| crystal | case | functional | remark | quadrupole coupling C_Q of ¹⁷O [MHz] |
|---|---|---|---|---|
| amorphous InGaZnO4 | O atom (bonded to 3 In and 1 Ga; 3.08 Å from the defect) at interstitial H (charge -1; as H on metal; nearest metals Zn at 1.7 Å, Ga at 1.9 Å, In at 3.0 Å, In at 3.3 Å and Zn at 3.4 Å) | HSE06 on r2SCAN geometries | such values missed their lab check; a learned potential made the glass; usually not the lowest form at this charge; the sign means little, as η is near 1 | -2.77 |